Ra2MgF6 (space group I4/mmm) was studied in DFT (PBEsol) (remark: without LO-TO splitting), where its highest-frequency Γ mode without LO–TO splitting equals 536 1/cm. Pb_In in In₂GaAsSb₂ (space group I-4m2) (1 in 10) was studied in DFT-LDA (remark: doubtful: it includes the strain energy of another functional's geometry), where its substitution energy equals 0.75 eV. Within r2SCAN meta-GGA, Ca₆SnSiNF (space group F-43m) (remark: doubtful: the cell and its end members may not have kept one structure) is found to have an energy relative to the composition-weighted average of Ca₆Sn₂NF and Ca₆Si₂NF in their Fm-3m forms of 5.663 meV per atom. Within DFT-LDA, S_I in a sheet of CaTlTeI (1 in 9) is found to have a calculated width of the largest electronic gap close to E_F of 2.125 eV and a calculated energy separation between the highest filled and lowest empty states of 0.133 eV.